DFT results

gaseous MoCp2H, name: bis(cyclopentadienyl)hydridomolybdenum by ωB97X-D3(BJ) -> shortest Mo-C distance (center to ligand) 2.225 Å, longest Mo-C distance (center to ligand) 2.344 Å, Mo-H distance (center to ligand) 1.679 Å, Cp-Mo-Cp angle 160 degrees, Cp-Mo-H angle 100 degrees
gaseous Mo(allyl)2, name: bis(allyl)molybdenum by ωB97X-D3(BJ) (remark: a ground state's spin is unsure) -> shortest Mo-C distance (center to ligand) 2.179 Å, longest Mo-C distance (center to ligand) 2.224 Å, allyl-Mo-allyl angle 149 degrees
gaseous Mo(CH2CHCH2)Cp(CO)2 by PBE0-D3(BJ) -> shortest Mo-C distance (centre to ligand) 1.937 Å, longest Mo-C distance (centre to ligand) 2.394 Å, intrinsic atomic orbital charge on the central Mo 0.64 e, Bader charge on the central Mo 1.33 e
gaseous MoCp2Me2, name: bis(cyclopentadienyl)dimethylmolybdenum by ωB97X-D3(BJ) -> shortest Mo-C distance (center to ligand) 2.224 Å, longest Mo-C distance (center to ligand) 2.349 Å, C-Mo-C angle 76 degrees, C-Mo-Cp angle 105 degrees, Cp-Mo-Cp angle 141 degrees
gaseous MoCp, name: (cyclopentadienyl)molybdenum by ωB97X-D3(BJ) -> shortest Mo-C distance (center to ligand) 2.333 Å, longest Mo-C distance (center to ligand) 2.586 Å
gaseous Mo(CO)5(OH2), name: aquapentacarbonylmolybdenum by ωB97X-D3(BJ) -> shortest Mo-C distance (center to ligand) 1.959 Å, longest Mo-C distance (center to ligand) 2.063 Å, Mo-O distance (center to ligand) 2.362 Å, smallest C-Mo-C angle 88 degrees, largest C-Mo-C angle 178 degrees, smallest C-Mo-O angle 90 degrees
gaseous Mo(EtCp)H2⁻, quintet, anion of: (ethylcyclopentadienyl)dihydridomolybdenum by ωB97X-D3(BJ) (remark: a ground state's spin is unsure) -> shortest Mo-C distance (center to ligand) 2.469 Å, longest Mo-C distance (center to ligand) 2.504 Å, Mo-H distance (center to ligand) 1.796 Å, smallest EtCp-Mo-H angle 129 degrees, largest EtCp-Mo-H angle 131 degrees, H-Mo-H angle 100 degrees
gaseous Mo(tBu)F5⁺, doublet, in loosely held pieces, cation of: (tert-butyl)pentafluoromolybdenum by ωB97X-D3(BJ) -> shortest Mo-C distance 3.997 Å, shortest Mo-F distance 1.785 Å
gaseous MoCpCl, name: chloro(cyclopentadienyl)molybdenum by ωB97X-D3(BJ) -> shortest Mo-C distance (center to ligand) 2.161 Å, longest Mo-C distance (center to ligand) 2.301 Å, Mo-Cl distance 2.295 Å, Cl-Mo-Cp angle 174 degrees
gaseous MoCpH(CO)⁻, doublet, anion of: carbonyl(cyclopentadienyl)hydridomolybdenum by ωB97X-D3(BJ) (remark: a ground state's spin is unsure) -> shortest Mo-C distance (center to ligand) 1.892 Å, longest Mo-C distance (center to ligand) 2.404 Å, Mo-H distance (center to ligand) 1.834 Å, C-Mo-Cp angle 120 degrees, C-Mo-H angle 105 degrees, Cp-Mo-H angle 134 degrees
gaseous Mo(CO)3(PMe3), name: tricarbonyl(trimethylphosphine)molybdenum by ωB97X-D3(BJ) -> shortest Mo-C distance (center to ligand) 1.906 Å, longest Mo-C distance (center to ligand) 2.006 Å, Mo-P distance 2.470 Å, smallest C-Mo-C angle 87 degrees, largest C-Mo-C angle 89 degrees, smallest C-Mo-P angle 89 degrees
gaseous Mo(iPrCp)H⁻, sextet, anion of: hydrido(isopropylcyclopentadienyl)molybdenum by ωB97X-D3(BJ) (remark: a ground state's spin is unsure) -> shortest Mo-C distance (center to ligand) 2.492 Å, longest Mo-C distance (center to ligand) 2.558 Å, Mo-H distance (center to ligand) 1.800 Å, H-Mo-iPrCp angle 134 degrees
gaseous Mo(MeCp)(CO)(NO)⁻, doublet, anion of: carbonyl(methylcyclopentadienyl)(nitrosyl)molybdenum by ωB97X-D3(BJ) -> shortest Mo-C distance (center to ligand) 1.934 Å, longest Mo-C distance (center to ligand) 2.411 Å, Mo-N distance 1.778 Å, C-Mo-MeCp angle 123 degrees, C-Mo-N angle 91 degrees, MeCp-Mo-N angle 146 degrees
gaseous MoCp(NH2)2⁺, triplet, cation of: diamido(cyclopentadienyl)molybdenum by ωB97X-D3(BJ) (remark: a ground state's spin is unsure) -> shortest Mo-C distance (center to ligand) 2.346 Å, longest Mo-C distance (center to ligand) 2.427 Å, Mo-N distance (center to ligand) 1.907 Å, smallest Cp-Mo-N angle 124 degrees, largest Cp-Mo-N angle 130 degrees, N-Mo-N angle 106 degrees
gaseous MoCp(allyl)(CO), name: (allyl)(carbonyl)(cyclopentadienyl)molybdenum by ωB97X-D3(BJ) (remark: a ground state's spin is unsure) -> shortest Mo-C distance (center to ligand) 1.961 Å, longest Mo-C distance (center to ligand) 2.373 Å, C-Mo-Cp angle 119 degrees, C-Mo-allyl angle 95 degrees, Cp-Mo-allyl angle 134 degrees
gaseous MoCp(CO)2(NO)⁻, doublet, anion of: dicarbonyl(cyclopentadienyl)(nitrosyl)molybdenum by ωB97X-D3(BJ) -> shortest Mo-C distance (center to ligand) 1.929 Å, longest Mo-C distance (center to ligand) 2.425 Å, Mo-N distance 1.891 Å, C-Mo-C angle 80 degrees, C-Mo-Cp angle 126 degrees, C-Mo-N angle 95 degrees